First-principles data

We ran DFT (r2SCAN) on Zn3ScAlO6 [No. 160] and found that its ρ is 4.92 g/cm3, its decomposition energy (negative if stable) is 38 meV atom⁻¹ and its crystal binding energy relative to isolated atoms is 5.15 eV/atom.
When Ca4Pt3 [No. 123] (wavelength: 633, thickness: 10) is calculated with DFT (PBEsol), the C* value in CIELAB colour space is 24, the solar-weighted absorptance of a planar surface is 36 %, the T_vis (daylight, 10 nm thick film) is 46 %, the energy width of the hyperbolic regime is 0.00 eV and the reflectance contrast between polarisations at 633 nm is 2 points.
We ran Boltzmann equation in PET-MAD (on a structure that the potential relaxed and DFT didn't) on K2ZnO2 [No. 139] (temperature: 300) and found that its phonon MFP at 50% of cumulative κL at 300 K from the Boltzmann transport equation with an MLIP is 6.8 nm.
When Mg2NCl (magnesium nitride chloride) [No. 166] is calculated with DFT (PBE), the ρ is 2.84 g/cm3, the decomposition energy (negative if stable) is 21 meV atom⁻¹ and the crystal binding energy relative to isolated atoms is 3.58 eV/atom.